| Crystal | Symmetry | Case | Method | Remark | Result |
|---|---|---|---|---|---|
| Ru(0001), with a quarter layer of O in hcp hollows (2×2) | - | band of the antisymmetric C-H stretch of CH3 bonded to N (the highest in wavenumber of 3 such; 9 modes per cell) at the reacting site after the step Hf(NMe2)4 → Hf(NMe2)3* + NMe2*, 1.0 nm² cell | rev-vdW-DF2 | not checked against measurements; the product may have lower forms | per-cell infrared absorption intensity for light polarized normal to the surface 10 km/mol |
| V$_2$AlC | No. 194 | vacancy-mediated Cr diffusion, Al-site substitutional–vacancy pair, vacancy also on the Al site | PBEsol on r2SCAN geometries | - | magnetic moment of the chromium atom in the minimum-energy configuration 1.43 μ_B |